Computed values

Compound; Theory; Remark; Thermochemical threshold energy at 0 K [eV]
the gas-phase ion-pair formation e⁻ + ZnEt(OtBu) → ZnEt⁻ + OtBu⁺ (rearranged) + e⁻; B2GP-PLYP-D3(BJ)//ωB97X-D3(BJ); not checked against measurements; 8.94
gas-phase ion-pair formation e⁻ + MoCl5(NMe3) → MoCl5⁻ + NMe3⁺ + e⁻; PBE0-D3(BJ)//ωB97X-D3(BJ); not checked against measurements; 4.32
the gas-phase ion-pair formation e⁻ + Te(CF3)Cl → TeCl⁻ + CF3⁺ + e⁻; ωB97M-V//ωB97X-D3(BJ); not checked against measurements; 8.70
gas-phase negative ion formation via e⁻ + LuCl₂ → LuCl + Cl⁻; PBE0-D3(BJ)//ωB97X-D3(BJ); not checked against measurements; 1.03
appearance of Br⁺ from gaseous WBr₃ under electron impact (co-products: WBr₂ + 2 e⁻); CCSD(T)//ωB97X-D3(BJ); not checked against measurements; 15.40
appearance of F⁺ from gaseous MoO₂FCl under electron impact (co-products: MoO₂Cl + 2 e⁻); ωB97M-V//ωB97X-D3(BJ); not checked against measurements; 22.91
gas-phase dissociative ionization e⁻ + SiEt(NMe2)3 → SiEt(NMe2)2 + NMe2⁺ + 2 e⁻; B2GP-PLYP-D3(BJ)//ωB97X-D3(BJ); "not checked against measurements; a ground state's spin is unsure; the ion is taken intact, though it has a lower isomer"; 12.95
gas-phase negative ion formation via e⁻ + SbOF₂ → SbF₂ + O⁻; CCSD(T)//ωB97X-D3(BJ); not checked against measurements; 1.78
gas-phase dissociative ionization e⁻ + Rh(allyl)2 → Rh(allyl)⁺ + allyl + 2 e⁻; PBE0-D3(BJ)//ωB97X-D3(BJ); not checked against measurements; 9.40
appearance of Br⁺ from gaseous MoBr₂(CO) under electron impact (co-products: MoBr(CO) + 2 e⁻); PBE0-D3(BJ)//ωB97X-D3(BJ); not checked against measurements; 14.74
formation of the CoCl(NH₃)⁺/Cl⁻ ion pair in electron collisions with free CoCl₂(NH₃) molecules; CCSD(T)//ωB97X-D3(BJ); not checked against measurements; 7.54
the gas-phase dissociative electron attachment e⁻ + SnCl3(NEtMe) → SnCl3⁻ + NEtMe; PBE0-D3(BJ)//ωB97X-D3(BJ); not checked against measurements; -1.65